## Zr$_{3}$N$_{4}$ in Cmmm, (010) surface
DFT (r2SCAN) results
surface energy per unit area: 0.84 J/m²

## Nb$_{2}$Ni in Fmmm, (010) surface, treated as non-magnetic
DFT (r2SCAN) results
surface energy per unit area: 2.34 J/m²

## LiVO$_{3}$ in R3c, (11$\bar{2}$3) surface
DFT (PBEsol) results
remark: may be polar
surface energy per unit area: 0.70 J/m²

## SiAs$_{12}$O$_{20}$ in I$\bar{4}$, (101) surface
DFT (r2SCAN) results
remark: perhaps lowered by a distortion
surface energy per unit area: 0.34 J/m²